Computed values

Compound, Symmetry, System, Functional, Remark, Result
rhombohedral perovskite LAO, -, "migration of the fluorine interstitial, path: the lowest for long-range travel, charge -1", DFT-r2SCAN, "rough, as the host's stress is far from linear; a rival form or path lies close; depends on the cell's size; it may have changed its form; not checked against measurements", "migration energy at -1% strain under uniaxial stress along [100], most favorable orientation 0.676 eV"
freestanding (101)-oriented rutile SnO₂ (P42/mnm) film 6 cation layers thick, -, "after in-plane lattice relaxation, areas referred to the as-cut slab, bare surfaces", r2SCAN+rVV10, not checked against measurements, "effective co-ordination number of cation layer 1, counting inwards from each face and averaging the two 4.8; effective co-ordination number of cation layer 2, counting inwards from each face and averaging the two 6.0; effective co-ordination number of cation layer 3, counting inwards from each face and averaging the two 6.0"
M-phase (P21/c) HfO₂ (001) film with 6 layers of metal ions and vacuum on both sides, -, 2 NH₃ adsorbed on each surface per 26 Å² cell, r2SCAN on r2SCAN+rVV10 geometries, not checked against measurements, "specific surface energy (mean of both faces, relative to the crystal and free NH3 at 0 K) 0.44 J/m2; E_rel w.r.t. monoclinic P21/c bulk and NH₃(g) at 0 K 121.1 meV per cation; reaction energy per NH₃ taken up by the bare film (negative if exothermic) -1.091 eV"
the reaction 2 NiCp2(g) + SiCl4(g) + 4 H2(g) → Ni2Si(s) + 4 CpH(g) + 4 HCl(g), -, -, rev-vdW-DF2, "this method missed its lab check, putting depositions too far uphill", "ΔE_el for the reaction -0.49 eV; reaction free energy ΔG(T = 200 °C, p_i = 1 bar for each gas) -1.27 eV; reaction free energy ΔG(T = 300 °C, p_i = 1 bar for each gas) -1.49 eV; reaction free energy ΔG(T = 400 °C, p_i = 1 bar for each gas) -1.69 eV"
surface reaction BCl(ads) → B(ads) + Cl(ads) on Ni(111), -, -, RPBE//rev-vdW-DF2, -, "forward barrier E_a,fwd, referenced to the adsorbed reactant 1.53 eV"
interstitial O in amorphous Ga-Zn oxide (Ga:Zn = 5:1), -, "at a site where it rests at charge 0 as a peroxide ion, with O bonded to Ga at 1.90 Å, and O bonded to Ga at 1.92 Å, Ga at 2.01 Å", HISS, "a learned potential made the glass; not checked against measurements, and a related check on crystals missed; a single hole may be bound too weakly; one site in one model", effective Hubbard correlation energy U of the defect -1.10 eV
low quartz (silica), -, "niobium replacing silicon, charge 0, spin 1/2, about C2 symmetry, nucleus: Nb with 4 O at 1.89 to 1.90 Å, part of the defect and with the most spin", DFT-HSE06, -, Voronoi spin population of the atom 0.767 electrons; N_s↑ − N_s↓ in the atom's PAW sphere 0.017 electrons; local p-channel spin population (PAW-sphere projection) 0.003 electrons; d-orbital spin population in the atom's PAW sphere 0.711 electrons
NiSi₂ (nickel disilicide), Fm3̄m, "unsupported 1.24-nm-thick nanosheet with (111) faces, made, 12-atomic-layer slab, both surfaces Si-terminated, unrelaxed spacing of 0.78 Å to the subsurface Ni layer, ordered O adlayer (8 atoms/nm²) on the top surface, T = 300 K, transport along [12̄1]", RPBE on rescaled r2SCAN geometries, not checked against measurements, ballistic conductance divided by width (G_b/W) 7.53 G₀/nm; G_ballistic/A 0.461 ×10¹⁵ S/m²; ballistic conductance per area normalized to the bulk value 0.744; conductivity relative to bulk at the same constant relaxation time 0.563; ballistic conductance ratio G/G_clean (same crystallographic direction) 0.836
TiC(100) (clean surface), -, "reaction MoCl5 → MoCl4* + Cl*, 1.21 nm² slab cell, gas phase at 10 Pa", transition-state theory on rev-vdW-DF2//r2SCAN+rVV10, "this method missed its lab check on sticking probabilities; the product can fall back, so it assumes a further step that takes 1 s", "log10 of the site-normalized net reaction rate in s⁻¹ at 150 °C, with competing channels neglected 1.0; log10 of the site-normalized net reaction rate in s⁻¹ at 250 °C, with competing channels neglected 2.5; log10 of the site-normalized net reaction rate in s⁻¹ at 350 °C, with competing channels neglected 2.2; log10 of the site-normalized net reaction rate in s⁻¹ at 450 °C, with competing channels neglected 1.9"
gas-phase reaction HfFCl3 → HfFCl2 + Cl, -, -, a collision-limit estimate on r2SCAN-D4//PBE0-D3(BJ), not checked against measurements, upper limit of log10 k∞ (k∞ in s⁻¹) at 200 °C -38.7; upper limit of log10 k∞ (k∞ in s⁻¹) at 300 °C -29.0; upper limit of log10 k∞ (k∞ in s⁻¹) at 400 °C -22.2
gaseous TaCl(NH2)⁻, -, anion of: amidochlorotantalum, ωB97M-V//ωB97X-D3(BJ), a ground state's spin is unsure, spin degeneracy of the electronic ground state 3
gas-phase dissociation BCl3(NHMe2) → BCl3 + HNMe2, -, -, PBE0-D3(BJ)//ωB97X-D3(BJ), not checked against measurements, bond dissociation energy at 0 K 1.36 eV
gas-phase electron-impact dissociative ionization Al(OH)₂ + e⁻ → OH⁺ + Al(OH) + 2e⁻, -, -, CCSD(T)//ωB97X-D3(BJ), not checked against measurements, 0 K thermochemical threshold energy 16.28 eV
dissociation of adsorbed SiH₂F into SiH₂* and F* on Si-terminated t-MoSi₂(112) (tetragonal), -, -, rev-vdW-DF2, this method missed its lab check, "forward barrier E_a,fwd, referenced to the adsorbed reactant 0.68 eV"
hydroxylated wz-ZnO(0001) with 5.6 bridging OH per nm², -, "reaction O-H* + SiH2Cl2 → O-SiH2Cl* + HCl (first ligand exchange), 1.08 nm² slab cell", ωB97M-V//r2SCAN+rVV10, not checked against measurements; a more strongly bound state lies off this path; the polar slab has an unscreened field, binding energy before reaction (negative if bound) -1.57 eV
porous OSG low-k dielectric (SiCOH) with Si:CH3 = 3:2 (represented by Si₂₇C₁₈O₄₅H₅₄), -, "reaction Si-CH3 + HF → Si-F + CH4 of one molecule with one Si-CH3 bond, initial state with the molecule beside one typical 1.84 Å bond, which joins the target Si (neighbors: 3 O, 1 C) to the leaving C (neighbors: 3 H, 1 Si, angles to this bond 110°, 111° and 112°)", r2SCAN+rVV10, the glass is a bond-switching model, net charge on the attacked Si by Bader partitioning 3.16 e; net atomic charge of the leaving C from Bader analysis -0.71 e; net Bader charge on the reacting molecule's F -0.81 e; Bader effective charge of the H atom that undergoes transfer 0.77 e
Si₃N₄ (silicon nitride), -, "N knock-on, single run in a 182-atom β-Si₃N₄ supercell at 0 K, 29.7 eV primary knock-on atom not on a threefold axis, with 3 Si nearest neighbours, launched along [-0.5 1 -0.5 -0.02], 62° from head-on with one of them, on a line missing the N atom 4.8 Å ahead by 0.0 Å", RPBE on r2SCAN geometries, not checked against measurements, trajectory maximum of E_pot − E_pot(perfect crystal) 23.78 eV
clean Cu(111), -, "tetrakis(dimethylamido)hafnium adsorbed on a full inhibitor layer of (dimethylamino)dimethyl(octyl)silane (bound by SiMe2(nOct)(NMe2) → SiC12H28N* + ½ H2; 1.3 per nm²), 1.48 nm² slab cell, gas phase at 10 Pa", transition-state theory on optB88-vdW//r2SCAN+rVV10, not checked against measurements; with estimated vibrations, "log₁₀ of the equilibrium fractional surface coverage of the undissociated molecule at 250 °C, reactions excluded -6.5"
clean Ru(0001), -, "Si atom (bonded to 3 Ru of the surface) of the adsorbed product of the step SiH2Cl* → SiH2* + Cl* (earlier: SiH2Cl2 dissociates at its bond to Cl), surface coverage 0.99 nm⁻²", r2SCAN+rVV10, "two H had left the Si atom beforehand, which the equation doesn't show; the product may have lower forms", shortest Si–Ru_surf bond distance 2.33 angstrom; max. Si-Ru bond length (adsorbate-substrate) 2.35 angstrom; height above the topmost non-hydrogen atom of the adsorbate-free surface 1.7 angstrom
splitting of chemisorbed SiHBr into adsorbed SiBr and a hydrogen adatom on Si-terminated C54-type TiSi₂(111), -, -, RPBE//rev-vdW-DF2, -, "forward barrier E_a,fwd, referenced to the adsorbed reactant 0.69 eV"
wurtzite aluminum nitride, -, "phosphorus replacing nitrogen, charge +3, spin 1/2, about C1 symmetry, nucleus: Al with 3 N at 1.83 to 1.86 Å and 1 P at 2.49 Å, 2.49 Å from the atom with the most spin", DFT-HSE06, "a lower, rearranged state exists; the isotropic part lacks core polarization", a_iso(²⁷Al) -1.83 MHz; ²⁷Al anisotropic hyperfine constant b (A∥ = a + 2b) 6.65 MHz
gas-phase reaction AsH2I → AsH + HI, -, -, PBE0-D3(BJ), not checked against measurements, "heat of reaction at 298 K (ΔH, negative if exothermic) 203.9 kJ/mol; ΔS_rxn at 298 K and 1 bar 126 J/(mol K)"
bond scission in Mo(NH)Br₂* to give MoBr₂* and NH* on a β-Mo₂N(001) slab terminated by Mo and N atoms, -, -, rev-vdW-DF2, this method missed its lab check; the saddle has no imaginary mode on a rigid slab, "forward barrier E_a,fwd, referenced to the adsorbed reactant 0.73 eV"
gas-phase reaction Ru(dmpd)2 → Ru(dmpd) + dmpd, -, "dmpd: 2,4-dimethylpentadienyl", CCSD(T)//PBE0-D3(BJ), not checked against measurements, BDE_298 497.2 kJ/mol